We ran PET-MAD (a learned potential) on a (11-23) grain boundary in Ru with S substituted at the large-volume site and found that its energy of segregation per defect is -1.83 eV, its specific grain-boundary energy is 0.561 J/m² and its grain boundary excess volume is 0.620 Å.
We ran PET-MAD (a learned potential, grain ang: 16, relaxed ang: 12) on a Σ5 twist (100) grain boundary in Cu with S in hole 1 and S for its tight atom and found that its energy of segregation per defect is -0.248 eV, its specific grain-boundary energy is 0.578 J/m² and its grain boundary excess volume is 1.02 Å.